| Compound | Symmetry | Case | Theory | Surface energy γ [J/m²] |
|---|---|---|---|---|
| SrCaTe2(10-17) slab | R-3m | terminated by half a layer of Sr over Te | r2SCAN+rVV10 | 0.67 |
| Ba2Ag2NiO2Se2(1 0 5) slab | I4/mmm | terminated by half a layer of O over Ag | r2SCAN | 0.48 |
| CaIrSi3 | I4mm | (100) surface, ending in CaIrSi3 over CaIrSi3 | r2SCAN | 1.15 |
| AgCd2InS4 | I-42m | (101) surface, ending in half a plane of Ag over S | r2SCAN+rVV10 | 0.61 |
| La2ScAlS6(0 0 1) slab | P21/c | terminated by half a layer of La2S2 over 2 S, ScAl, 2 S and La2S2 | r2SCAN | 1.00 |
| BaZn(CO3)2(0001) slab | R-3 | terminated by half a layer of Zn over CO3 | r2SCAN | 0.54 |
| orthorhombic La3Ni2O7(2 0 1) slab | Cmcm | terminated by Ni over La and 2 O | r2SCAN | 1.28 |
| LaMg4Rh(1 0 1) slab | Pmma | terminated by half a layer of Mg over La | r2SCAN | 0.89 |
| Ag3Sn(1 0 1) slab | I4/mmm | terminated by half a layer of Sn over Ag | r2SCAN | 0.81 |
| TiMnAl2 | P4/mmm | (100) surface, ending in half a plane of Al over TiMn | r2SCAN | 1.96 |
| alpha-IrSn4(0001) slab | - | terminated by half a layer of Sn over Sn | r2SCAN | 0.94 |
| SrVHTeO6(1 0 0) slab | P21/c | terminated by O over VO | r2SCAN | 0.40 |